| Formula | Symmetry | Functional | Result |
|---|---|---|---|
| Sc4Ir2Al | R-3m | r2SCAN meta-GGA | unscreened Drude ħω_p 3.07 eV; energy of the lowest-lying plasmon 13.54 eV; percentage of solar radiation absorbed by an opaque slab 51 %; daylight transmission at 10 nm thickness 32 %; spectral width of the hyperbolic regime 0.00 eV; average interband dielectric loss factor ε″ over the 800–2500 nm band 27 |
| SrRhSn4 | Cmcm | r2SCAN meta-GGA | unscreened Drude ħω_p 4.44 eV; unscreened plasma energy (minimum over polarisation directions) 3.77 eV; energy of the lowest-lying plasmon 13.32 eV; −ε′/ε″ (633 nm) 0.48; percentage of solar radiation absorbed by an opaque slab 33 %; daylight transmission at 10 nm thickness 23 % |
| CaIr3Ge7 | R-3c | r2SCAN meta-GGA | unscreened Drude ħω_p 2.63 eV; unscreened plasma energy (minimum over polarisation directions) 2.02 eV; energy of the lowest-lying plasmon 18.65 eV; percentage of solar radiation absorbed by an opaque slab 51 %; daylight transmission at 10 nm thickness 21 %; spectral width of the hyperbolic regime 0.00 eV |
| KHf2Te4 | C2/m | r²SCAN+rVV10 | unscreened Drude ħω_p 2.76 eV; unscreened plasma energy (minimum over polarisation directions) 0.28 eV; energy of the lowest-lying plasmon 0.92 eV; threshold photon energy ħω_ib for interband absorption 0.96 eV; width of the transparency window above the plasmon 0.04 eV; percentage of solar radiation absorbed by an opaque slab 68 % |
| La2TiRh3P4 | P-4m2 | r2SCAN meta-GGA | unscreened Drude ħω_p 2.85 eV; unscreened plasma energy (minimum over polarisation directions) 0.65 eV; energy of the lowest-lying plasmon 16.78 eV; percentage of solar radiation absorbed by an opaque slab 50 %; daylight transmission at 10 nm thickness 26 %; spectral width of the hyperbolic regime 0.00 eV |
| Ca2MgAg2 | P4/mbm | r2SCAN meta-GGA | unscreened Drude ħω_p 5.24 eV; unscreened plasma energy (minimum over polarisation directions) 5.09 eV; energy of the lowest-lying plasmon 4.55 eV; width of the transparency window above the plasmon 0.00 eV; −ε′/ε″ (633 nm) 2.3; percentage of solar radiation absorbed by an opaque slab 21 % |
| Zr2Ni2Zn3 | C2/m | r2SCAN meta-GGA | unscreened Drude ħω_p 4.00 eV; unscreened plasma energy (minimum over polarisation directions) 2.79 eV; energy of the lowest-lying plasmon 14.76 eV; −ε′/ε″ (633 nm) 0.26; percentage of solar radiation absorbed by an opaque slab 38 %; daylight transmission at 10 nm thickness 26 % |
| W3GaAl3Ge2 | C2 | r2SCAN meta-GGA | unscreened Drude ħω_p 2.85 eV; unscreened plasma energy (minimum over polarisation directions) 2.28 eV; energy of the lowest-lying plasmon 20.13 eV; percentage of solar radiation absorbed by an opaque slab 54 %; daylight transmission at 10 nm thickness 27 %; spectral width of the hyperbolic regime 0.00 eV |
| In2GaTe4 | I-42m | r²SCAN+rVV10 | unscreened Drude ħω_p 3.04 eV; unscreened plasma energy (minimum over polarisation directions) 2.12 eV; energy of the lowest-lying plasmon 14.41 eV; threshold photon energy ħω_ib for interband absorption 0.58 eV; percentage of solar radiation absorbed by an opaque slab 69 %; daylight transmission at 10 nm thickness 50 % |
| BaCo2Al9 | P6/mmm | r2SCAN meta-GGA | unscreened Drude ħω_p 3.14 eV; unscreened plasma energy (minimum over polarisation directions) 2.71 eV; energy of the lowest-lying plasmon 13.55 eV; percentage of solar radiation absorbed by an opaque slab 45 %; daylight transmission at 10 nm thickness 16 %; spectral width of the hyperbolic regime 0.06 eV |
| C16H4AgCl4N8 | I4_1/a | r²SCAN+rVV10 | unscreened Drude ħω_p 0.86 eV; unscreened plasma energy (minimum over polarisation directions) 0.37 eV; energy of the lowest-lying plasmon 0.55 eV; threshold photon energy ħω_ib for interband absorption 0.58 eV; width of the transparency window above the plasmon 0.03 eV; percentage of solar radiation absorbed by an opaque slab 82 % |
| BaCoGa3 | Pm-3m | r2SCAN meta-GGA | unscreened Drude ħω_p 1.96 eV; energy of the lowest-lying plasmon 12.60 eV; percentage of solar radiation absorbed by an opaque slab 49 %; daylight transmission at 10 nm thickness 21 %; average interband dielectric loss factor ε″ over the 800–2500 nm band 26 |
| CuZn2In | P21/m | r2SCAN meta-GGA | unscreened Drude ħω_p 7.67 eV; unscreened plasma energy (minimum over polarisation directions) 6.74 eV; energy of the lowest-lying plasmon 11.96 eV; −ε′/ε″ (633 nm) 0.95; percentage of solar radiation absorbed by an opaque slab 18 %; daylight transmission at 10 nm thickness 12 % |
| Y2Au3Si | Pmm2 | r2SCAN meta-GGA | unscreened Drude ħω_p 4.69 eV; unscreened plasma energy (minimum over polarisation directions) 3.57 eV; energy of the lowest-lying plasmon 12.16 eV; −ε′/ε″ (633 nm) 0.22; percentage of solar radiation absorbed by an opaque slab 42 %; daylight transmission at 10 nm thickness 33 % |
| LaGaAl | P-6m2 | r2SCAN meta-GGA | unscreened Drude ħω_p 3.77 eV; unscreened plasma energy (minimum over polarisation directions) 3.33 eV; energy of the lowest-lying plasmon 12.78 eV; percentage of solar radiation absorbed by an opaque slab 51 %; daylight transmission at 10 nm thickness 28 %; spectral width of the hyperbolic regime 0.00 eV |
| V2Ru5As | Pbam | r2SCAN meta-GGA | unscreened Drude ħω_p 2.56 eV; unscreened plasma energy (minimum over polarisation directions) 2.15 eV; energy of the lowest-lying plasmon 18.52 eV; percentage of solar radiation absorbed by an opaque slab 36 %; daylight transmission at 10 nm thickness 7 %; spectral width of the hyperbolic regime 0.00 eV |
| W3Al | Cmcm | r2SCAN meta-GGA | unscreened Drude ħω_p 3.33 eV; unscreened plasma energy (minimum over polarisation directions) 2.60 eV; energy of the lowest-lying plasmon 23.55 eV; percentage of solar radiation absorbed by an opaque slab 43 %; daylight transmission at 10 nm thickness 15 %; spectral width of the hyperbolic regime 0.00 eV |
| Ti3IrSe6 | R-3 | r2SCAN meta-GGA | unscreened Drude ħω_p 2.42 eV; unscreened plasma energy (minimum over polarisation directions) 2.10 eV; energy of the lowest-lying plasmon 20.55 eV; percentage of solar radiation absorbed by an opaque slab 55 %; daylight transmission at 10 nm thickness 41 %; spectral width of the hyperbolic regime 0.00 eV |
| SrRh2InGe | P4/nmm | r2SCAN meta-GGA | unscreened Drude ħω_p 4.09 eV; energy of the lowest-lying plasmon 12.96 eV; −ε′/ε″ (633 nm) 0.40; percentage of solar radiation absorbed by an opaque slab 40 %; daylight transmission at 10 nm thickness 32 %; spectral width of the hyperbolic regime 0.00 eV |
| Pd5Pt6Zn | Immm | r2SCAN meta-GGA | unscreened Drude ħω_p 4.78 eV; unscreened plasma energy (minimum over polarisation directions) 4.43 eV; −ε′/ε″ (633 nm) 0.95; percentage of solar radiation absorbed by an opaque slab 23 %; daylight transmission at 10 nm thickness 20 %; spectral width of the hyperbolic regime 0.00 eV |
| Y3Rh2Cu | P-3m1 | r2SCAN meta-GGA | unscreened Drude ħω_p 4.41 eV; energy of the lowest-lying plasmon 11.64 eV; −ε′/ε″ (633 nm) 0.48; percentage of solar radiation absorbed by an opaque slab 40 %; daylight transmission at 10 nm thickness 43 %; spectral width of the hyperbolic regime 0.00 eV |
| Zr5Si2As | I4/mcm | r2SCAN meta-GGA | unscreened Drude ħω_p 2.48 eV; unscreened plasma energy (minimum over polarisation directions) 2.16 eV; energy of the lowest-lying plasmon 17.74 eV; percentage of solar radiation absorbed by an opaque slab 47 %; daylight transmission at 10 nm thickness 28 %; spectral width of the hyperbolic regime 0.00 eV |
| Ba2Zn3Al4Ge | P-4m2 | r2SCAN meta-GGA | unscreened Drude ħω_p 3.76 eV; unscreened plasma energy (minimum over polarisation directions) 2.51 eV; energy of the lowest-lying plasmon 11.58 eV; −ε′/ε″ (633 nm) 0.10; percentage of solar radiation absorbed by an opaque slab 40 %; daylight transmission at 10 nm thickness 22 % |
| Co3Rh | P6_3/mmc | r2SCAN meta-GGA | unscreened Drude ħω_p 5.59 eV; unscreened plasma energy (minimum over polarisation directions) 5.38 eV; energy of the lowest-lying plasmon 8.96 eV; −ε′/ε″ (633 nm) 0.20; percentage of solar radiation absorbed by an opaque slab 32 %; daylight transmission at 10 nm thickness 11 % |
| V4W4Mo | I4/mmm | r2SCAN meta-GGA | unscreened Drude ħω_p 6.22 eV; unscreened plasma energy (minimum over polarisation directions) 5.91 eV; energy of the lowest-lying plasmon 16.02 eV; −ε′/ε″ (633 nm) 0.09; percentage of solar radiation absorbed by an opaque slab 35 %; daylight transmission at 10 nm thickness 18 % |
| HfPd6Sb | P4/mmm | r2SCAN meta-GGA | unscreened Drude ħω_p 3.44 eV; unscreened plasma energy (minimum over polarisation directions) 2.71 eV; energy of the lowest-lying plasmon 9.67 eV; percentage of solar radiation absorbed by an opaque slab 44 %; daylight transmission at 10 nm thickness 16 %; spectral width of the hyperbolic regime 0.00 eV |
| Ca2NiAl3 | R-3m | r2SCAN meta-GGA | unscreened Drude ħω_p 4.75 eV; unscreened plasma energy (minimum over polarisation directions) 4.52 eV; energy of the lowest-lying plasmon 13.30 eV; −ε′/ε″ (633 nm) 0.32; percentage of solar radiation absorbed by an opaque slab 36 %; daylight transmission at 10 nm thickness 25 % |
| A15 Ti3Ir | Pm-3n | r2SCAN meta-GGA | unscreened Drude ħω_p 3.28 eV; energy of the lowest-lying plasmon 10.46 eV; −ε′/ε″ (633 nm) 0.20; percentage of solar radiation absorbed by an opaque slab 38 %; daylight transmission at 10 nm thickness 18 %; average interband dielectric loss factor ε″ over the 800–2500 nm band 51 |
| CaZn3 | Cmcm | r2SCAN meta-GGA | unscreened Drude ħω_p 5.43 eV; unscreened plasma energy (minimum over polarisation directions) 4.53 eV; energy of the lowest-lying plasmon 11.22 eV; −ε′/ε″ (633 nm) 0.34; percentage of solar radiation absorbed by an opaque slab 33 %; daylight transmission at 10 nm thickness 23 % |
| ScCoBN | P4/nmm | r2SCAN meta-GGA | unscreened Drude ħω_p 3.19 eV; unscreened plasma energy (minimum over polarisation directions) 2.95 eV; energy of the lowest-lying plasmon 11.34 eV; percentage of solar radiation absorbed by an opaque slab 52 %; daylight transmission at 10 nm thickness 34 %; spectral width of the hyperbolic regime 0.00 eV |
| Zr2IrP | P21/m | r2SCAN meta-GGA | unscreened Drude ħω_p 3.34 eV; unscreened plasma energy (minimum over polarisation directions) 2.77 eV; energy of the lowest-lying plasmon 17.74 eV; percentage of solar radiation absorbed by an opaque slab 48 %; daylight transmission at 10 nm thickness 27 %; spectral width of the hyperbolic regime 0.00 eV |
| Sc3AgAl3Sn2 | P-62m | r2SCAN meta-GGA | unscreened Drude ħω_p 3.38 eV; unscreened plasma energy (minimum over polarisation directions) 2.72 eV; energy of the lowest-lying plasmon 14.41 eV; percentage of solar radiation absorbed by an opaque slab 45 %; daylight transmission at 10 nm thickness 23 %; spectral width of the hyperbolic regime 0.00 eV |